First-principles data

2H-silicon carbide [P6_3mc], (10-10) slab, 13.4 Å film, hydrogen-capped by HSE06@PBE -> ionization energy 5.5 eV
sinoite (disilicon dinitride oxide), C at the N position (C(N)), 1 in 12 by PBE -> lattice constant a 8.978 Å, lattice constant b 5.578 Å, lattice constant c 4.933 Å, mean distance from the doped site to its 3 nearest neighbours 1.818 Å, change in volume per atom 1.463 %
InAu2Sc, slab cut parallel to the (110) plane, about 7 Å thick by r2SCAN -> work function 4.2 eV
tetragonal AgLiCl2 [P4/mmm] by PBEsol (remark: without LO-TO splitting) -> highest zone-center phonon 210 cm⁻¹
Sr2Bi [I4/mmm], (100) surface, 5.0 Å film by PBEsol -> ionization energy 2.4 eV
C [Fd-3m], (111) surface, 6.2 Å film, hydrogen-capped by RPBE+D3 -> computed band gap 2.7 eV; vs experiment: bulk C (diamond, Fd-3m): band gap 5.4 eV (300 K)
Ta5Ge3 [Fmmm], Ga substituting for Ge (9-fold site), 1 in 12 by PBEsol -> density of states within about 0.4 eV of the Fermi level 0.346 states/eV per atom
orthorhombic MoTi3CN [Imm2] by PET-OMat-S (machine-learned potential) (remark: without LO-TO splitting) -> highest zone-center phonon 684 cm⁻¹